First-principles data

When a Si atom (in ClH2Si; bonded to 2 H and Cl, and to O of the surface) of reacted SiH2Cl2 (split into ClH2Si (on O) and Cl (with no bond to the surface)) on AlN(0001) with OH (θ = 3/4) and H2O (θ = 1/4) coadsorbed on separate top-layer Al atoms (areal coverage of 1.00 per square nanometer) is calculated with HSE06 ΔSCF on r²SCAN+rVV10 geometries (remark: not checked against measurements; the slab has an unscreened polarization field; the surface is metastable, as it has a lower form; other products may be lower), the Si 2p3/2 core-level shift (CLS) referenced to Si with 2 H and 2 Cl neighbors in the free SiH2Cl2 molecule is -2.46 eV.
When a C atom (bonded to H, 2 C and Hf; one of 5 alike) of intact adsorbed HfCp(NMe2)3 on bare NiSi(010), in the setting Pnma, whose b is the shortest axis (coverage 0.44 per nm²) is calculated with RPBE ΔSCF on r²SCAN+rVV10 geometries (remark: not checked against measurements; the thin slab distorts; the surface is metastable, as it has a lower form; a charge-transfer final state, so the main line may lie higher), the core-level C 1s binding-energy shift (relative to C bonded to H, 2 C and Hf in gaseous HfCp(NMe2)3, after adding the adsorbate-free surface's work function) is -0.07 eV.
We ran DD-RSH-CAM on Ba on Al's site in luzonite Ga3AlAs4 in P-43m (an ordered alloy) (remark: this method missed its lab check) and found that its maximum stable charge state, q_max is 1 e and its lowest charge state that is stable is -1 e.
When the Mg-O pair (Mg_C–O_C) in cubic diamond (C) (charge +2, spin 1, about C3v symmetry, nucleus: C with 4 C at 1.49 to 1.55 Å, 1.49 Å from the atom with the most spin, mean of 6 alike) is calculated with r²SCAN on HSE06 geometries, the net unpaired spin inside the atomic Voronoi polyhedron is 0.011 electrons.
When a Zn atom (neighbours O at 1.94, 1.96, 1.96 and 2.11 Å; nearest metal Zn at 2.72 Å; 2.5 Å from the defect) at an O vacancy (charge +2; the missing O was bonded to 4 Zn; nearest metals Zn at 2.1 Å, Zn at 2.4 Å, Zn at 2.5 Å, Zn at 3.1 Å and Zn at 3.2 Å) in amorphous indium-zinc oxide (1:5 In:Zn) is calculated with r²SCAN ΔSCF (remark: not checked against measurements; a learned potential made the glass; includes a lasting rearrangement of the glass; without the cell's charged background, about 0.2 eV higher per unit of positive charge), the Zn 2p BE shift vs. mean Zn BE of the defect-free film is 0.30 eV.
When Sn on Ga's site near the interface of amorphous Al2O3 on amorphous InGa3Zn2O8 (4.3 Å into the amorphous InGa3Zn2O8 from interface 1, at a site bonded to 4 O) is calculated with TASK (remark: one site in one model; shallow levels aren't counted; includes a wider rearrangement of the stack), the only stable charge state within the gap of amorphous InGa3Zn2O8 is 1 e.
When the aqueous-phase F⁻ attack that cleaves the Si–N bond of the SiN_x model cluster Si(NH2)2(OH)-NHSiH3 (4 additional explicit H₂O, etchant at 1 mol L⁻¹, associative reaction path) is calculated with ωB97M-V/SMD//B3LYP-D4 (remark: this method missed its lab check; ωB97M-V's Si-N barriers are far below those from measured etch rates), the Gibbs energy of activation at 25 °C taken as the largest increase from the reactants or any preceding minimum is 64.7 kJ/mol, the log10 of the per-bond transition state theory rate in s⁻¹ at 25 °C in 1 M etchant is 1.5 and the Eyring log(k2/M⁻¹ s⁻¹) per bond at 25 °C and infinite dilution is 1.5.
When Cl transfer to the surface (SiHCl3* → SiHCl2* + Cl*) on the Si-terminated (112) slab of tetragonal WSi2 with a preadsorbed O layer of 12.9 atoms nm⁻² (simulation cell of 1.24 nm² in the surface plane) is calculated with harmonic transition-state theory on RPBE//rev-vdW-DF2 (remark: the surface itself rearranges; may include a further rebuilding of the surface; the barrier may be too low, as DFT didn't follow the whole path; the reactant is unbound in this method, so this means little), the log10(k1/s⁻¹), forward step, T = 200 °C is -5.0, the log10(k1/s⁻¹), forward step, T = 300 °C is -2.0 and the log10(k1/s⁻¹), forward step, T = 400 °C is 0.1.